Calculated properties

compound, case, method, remark, E − [0.5 E(rutile TiO2) + 0.5 E(rutile GeO2)] [meV per formula unit]
rutile (101) TiO2/GeO2 SL, "alternating layers 1 and 1 cation planes thick, mechanically free", r2SCAN+rVV10, not checked against measurements, 115.2